Computed values

## BaMnCO3F2 (P63/m), neutral Ba vacancy, 48-atom cell, from the pure elements
r2SCAN results
remark: doubtful: the cell's symmetry or starting geometry may have kept it from a lower structure
energy of formation: 7.58 eV

## Al2 N6 Sc3 Y1 (C2/m), neutral Y-on-Sc antisite defect (Y(Sc)) (site 2 of 2), 36-atom supercell, referenced to the pure elements
PBEsol results
energy of formation: 0.87 eV

## Cu5 Ru1 Ti6 (P4mm), neutral Ti-on-Ru antisite defect (Ti(Ru)), 48-atom supercell, referenced to the pure elements
r2SCAN results
energy of formation: 0.96 eV

## K2FeO6I (Fm-3m), neutral Fe-on-I antisite, 40-atom cell, from the pure elements
r2SCAN+rVV10 results
remark: not the ground state
energy of formation: 0.00 eV

## Nb1 Pd14 Sc1 (P4/mmm), neutral Pd-site vacancy (V(Pd)) (site 1 of 5), 32-atom supercell, referenced to the pure elements
MACE-MPA-0 (machine-learned potential) results
energy of formation: 1.14 eV

## C4 Mo2 Nb1 Ti1 (P-1), neutral C-site vacancy (V(C)) (next to 3 Mo, 2 Nb and 1 Ti), 32-atom supercell, referenced to the pure elements
r2SCAN+D3(BJ)-ATM results
energy of formation: -0.28 eV

## Al1 Ga5 N2 P4 (Cm), neutral P-on-Ga antisite defect (P(Ga)) (site 1 of 5), 36-atom supercell, referenced to the pure elements
PET-MAD-S 1.6 (machine-learned potential) results
remark: doubtful: the cell's symmetry or starting geometry may have kept it from a lower structure
energy of formation: 1.72 eV

## Ba3 Bi1 O9 Sn2 (P-3m1), neutral Ba-site vacancy (V(Ba)) (site 2 of 2), 30-atom supercell, referenced to the pure elements
r2SCAN+SOC results
remark: doubtful: it includes the strain energy of another functional's geometry
energy of formation: 7.99 eV

## Hf2Ti2SSe7 (P3m1), neutral Ti-on-Hf antisite (next to 3 S and 3 Se), 36-atom cell, from the pure elements
rVV10 results
energy of formation: 0.72 eV

## Pb6 S2 Se1 Te3 (C2/m), neutral Pb-site vacancy (V(Pb)) (site 2 of 2), 36-atom supercell, referenced to the pure elements
BEEF-vdW results
remark: doubtful: it includes the strain energy of another functional's geometry
energy of formation: 1.97 eV

## MgCd2ZnSe4 (P-42m), neutral Mg-on-Zn antisite, 32-atom cell, from the pure elements
r2SCAN+SOC results
remark: doubtful: it includes the strain energy of another functional's geometry
energy of formation: -1.33 eV

## F6 Ga1 Ni1 Tl1 (P312), neutral O at an interstitial site (O(i)), 27-atom supercell, referenced to the pure elements
HSE06 results
energy of formation: 2.37 eV

## In5AlAs3Sb3 (Pm), neutral In-on-As antisite (site 1 of 3), 24-atom cell, from the pure elements
PET-OMat-S (machine-learned potential) results
energy of formation: 1.55 eV

## ZrTaSn2Se8 (P2/m), neutral Zr interstitial, 36-atom cell, from the pure elements
HSE06+D3(BJ) results
remark: doubtful: it includes the strain energy of another functional's geometry
energy of formation: -2.66 eV

## Ni2 Sc1 Si1 (P63/mmc), neutral Si-on-Ni antisite defect (Si(Ni)), 32-atom supercell, referenced to the pure elements
HSE06 results
remark: doubtful: it includes the strain energy of another functional's geometry
energy of formation: 0.22 eV

## Ga2 Pd1 Pt1 Zr2 (P-6m2), neutral Ga-site vacancy (V(Ga)) (next to 3 Pt), 36-atom supercell, referenced to the pure elements
PBEsol results
energy of formation: 2.46 eV

## Pb4SnS5 (C2/m), neutral S interstitial, 30-atom cell, from the pure elements
vdW-DF3-opt1 results
remark: doubtful: it includes the strain energy of another functional's geometry
energy of formation: 1.28 eV

## S7 Se1 V1 W3 (Pm), neutral S-site vacancy (v(S)) (site 1 of 7), 24-atom supercell, referenced to the pure elements
MACE-MPA-0 (machine-learned potential) results
remark: doubtful: it includes the strain energy of another functional's geometry
energy of formation: 2.26 eV

## Ag2Cu7 (C2/m), neutral Cu vacancy (next to 3 Ag and 9 Cu), 27-atom cell, Ag-rich
r2SCAN+rVV10 results
energy of formation: 1.21 eV

## Al2 Cu3 Y1 (P6/mmm), neutral Y-on-Al antisite defect (Y(Al)), 54-atom supercell, referenced to the pure elements
mBEEF results
remark: doubtful: it includes the strain energy of another functional's geometry
energy of formation: 2.00 eV

## Mg5In (Cmmm), neutral In-on-Mg antisite (site 3 of 3), 36-atom cell, In-rich
LDA results
remark: doubtful: it includes the strain energy of another functional's geometry
energy of formation: -0.32 eV

## Al1 Cu1 Pd1 Rh1 (F-43m), neutral Cu-on-Rh antisite defect (Cu(Rh)), 32-atom supercell, referenced to the pure elements
HSE06 results
remark: doubtful: it includes the strain energy of another functional's geometry
energy of formation: 0.93 eV

## Fe1 La1 Si2 (P21/m), neutral Fe-on-Si antisite defect (Fe(Si)) (3-fold site), 32-atom supercell, referenced to the pure elements
r2SCAN results
remark: doubtful: the cells may be in different spin or electronic states, so their differences needn't come from the stated change
energy of formation: 1.38 eV

## S2 Se1 Te2 Zn5 (Cm), neutral S-site vacancy (V(S)) (site 1 of 2), 30-atom supercell, referenced to the pure elements
r2SCAN+SOC results
remark: doubtful: it includes the strain energy of another functional's geometry
energy of formation: 3.95 eV

## Ga1 La1 N1 Pt1 (P4/nmm), neutral Ga-on-La antisite defect (Ga(La)), 32-atom supercell, referenced to the pure elements
OFR2 results
remark: doubtful: it includes the strain energy of another functional's geometry
energy of formation: 4.50 eV

## As4 Ni3 Pd1 Ti1 Zr2 (P1), neutral As-site vacancy (V(As)) (9-fold site), 33-atom supercell, referenced to the pure elements
vdW-DF3-opt2 results
remark: doubtful: it includes the strain energy of another functional's geometry
energy of formation: 3.01 eV

## Al1 As3 In4 P2 (Imm2), neutral As-on-In antisite defect (As(In)) (site 3 of 4), 30-atom supercell, referenced to the pure elements
HSE06 results
remark: doubtful: it includes the strain energy of another functional's geometry
energy of formation: 2.24 eV

## Cd5 Se1 Te4 (I-4m2), neutral Se-on-Te antisite defect (Se(Te)) (site 2 of 2), 30-atom supercell, referenced to the pure elements
r2SCAN results
energy of formation: -0.34 eV

## Ga4 In1 P1 Sb4 (R3m), neutral native Ga interstitial (Ga(i)), 30-atom supercell, referenced to the pure elements
LDA results
remark: doubtful: it includes the strain energy of another functional's geometry
energy of formation: 1.27 eV

## Ti4Zn (I4/mmm), neutral Ti vacancy (next to 12 Ti), 25-atom cell, Ti-rich
LDA results
remark: doubtful: it includes the strain energy of another functional's geometry
energy of formation: 2.44 eV

## B2 In3 Rh6 Sn2 (P-62m), neutral Sn-on-In antisite defect (Sn(In)), 26-atom supercell, referenced to the pure elements
r2SCAN+SOC results
remark: doubtful: it includes the strain energy of another functional's geometry
energy of formation: -0.16 eV

## Mg1 Rh6 W1 (P4/mmm), neutral C at an interstitial site (C(i)), 32-atom supercell, referenced to the pure elements
MACE-MPA-0 (machine-learned potential) results
energy of formation: 0.28 eV